Computed values

Calculations on the gas-phase reaction Ru(chd)(CO)2 + cyclo[NHSiH2NHSiH2] → RuH(cyclo[NSiH2NHSiH2])(chd)(CO)2 (second reactant: a molecular model of a silazane ring of two Si; surface modeled: silicon nitride; chd: 1,3-cyclohexadiene) with ωB97M-V//ωB97X-D3(BJ) (remark: not checked against measurements; the pair has a much lower bound form, so the molecule may stay on the site instead; a structure keeps a stray imaginary mode; the path may end in a higher isomer of the product) yield a H(products) − H(reactants) at 298 K of 13.5 kJ mol⁻¹, a reaction Gibbs energy Δ_rG at 100 °C and 1 bar of 78.6 kJ mol⁻¹, a reaction Gibbs energy Δ_rG at 200 °C and 1 bar of 97.2 kJ mol⁻¹, a reaction Gibbs energy Δ_rG at 300 °C and 1 bar of 115.6 kJ mol⁻¹ and a reaction Gibbs energy Δ_rG at 400 °C and 1 bar of 134.1 kJ mol⁻¹.